Calculations on anduoite (ruthenium diarsenide) ((100) plane strained biaxially by -1.5%) with DFT (PBEsol) yield a maximum distance from Ru to its first-shell neighbors of 2.462 Å and a strain component in the direction normal to (100) of 1.062 %.